compound, theory, remark, energy relative to the trigonal prismatic (2H) structure [meV/atom]
1T-WS₂, revTPSS, doubtful: it includes the strain energy of another functional's geometry, 314.9